First-principles data

compound  case  functional  remark  E_seg vs. interstitial solute in bulk Mo (E_seg < 0: segregation favored) [eV]
nitrogen solute at the Σ3[1-10](111) symmetrical tilt grain boundary in body-centered cubic molybdenum  energetically preferred interstitial position, 0.69 nm² of boundary area per solute atom  r2SCAN  this method missed its lab check  -2.46